DFT results

When In4AlP4Sb in Imm2 (under 1 GPa) is calculated with DFT (LDA) (remark: doubtful: the gap is so narrow that the bands may be inverted), the mean electron mass is 0.05 electron masses.
When the scandium aluminum gallium nitride Sc3AlGaN5 in Imm2 is calculated with rMS-RPBEl, the mean electron mass is 0.37 electron masses.
When the titanium tin oxide Ti3SnO8 in P2 (+1.5% [100] uniaxial strain, lateral dimensions fixed) is calculated with GFN1-xTB (tight binding), the mean electron mass is 2.57 electron masses.
When the cadmium mercury zinc sulfide Cd2HgZnS4 in P1 is calculated with WC, the mean electron mass is 0.11 electron masses.
When TiMnPtAl in F-43m is calculated with TASK, the mean electron mass is 0.89 electron masses.
When Mg6TeSe5 in C2/m is calculated with DFT-HSE06 (remark: doubtful), the mean electron mass is 0.27 electron masses.
We ran DFT-PBEsol on Cd4Mg3ZnS2Te6 in Cm (shear strain of +4.5% between the [010] and [100] directions) and found that its mean electron mass is 0.12 electron masses.
When keatite (silicon(IV) oxide) (shear strain of +1.2% between the [001] and [110] directions) is calculated with DFT-PBEsol, the mean electron mass is 0.53 electron masses. Experiment gives SiO2 (amorphous) an electron mass of 0.5 m_e (film, tunnelling effective mass, thermally grown thin oxide, Fowler-Nordheim tunnelling).
When the magnesium lithium tin sulfide MgLi2SnS4 in I-42m is calculated with DFT-HSE06, the mean electron mass is 0.34 electron masses.
We ran SCC-DFTB+LJ (tight binding) on C40H24S2 in P-1 (under 3 GPa) and found that its mean electron mass is 2.36 electron masses.
We ran DFT-PBEsol on LiNbO3-type magnesium titanium trioxide in R3c (+2% equibiaxial strain in (0001)) (remark: doubtful) and found that its mean electron mass is 1.89 electron masses.
When MgHg2SSe2 in Cmc2_1 is calculated with DFT (LDA), the mean electron mass is 0.06 electron masses.
When Mg8SeTe7 in Fmm2 (-0.75% biaxial strain in the (100) plane) is calculated with DFT-r2SCAN, the mean electron mass is 0.23 electron masses.
We ran AK13 on cubic perovskite rubidium calcium hydride (+2.4% equibiaxial strain in (001), other strain components zero) (remark: doubtful) and found that its mean electron mass is 0.94 electron masses.
We ran DFT-r2SCAN on NaIn3As2Se2 in P-4m2 and found that its mean electron mass is 0.09 electron masses.
When GeCl3F3Si in C2/m (under 1 GPa) is calculated with r²SCAN+D3(BJ), the mean electron mass is 0.80 electron masses.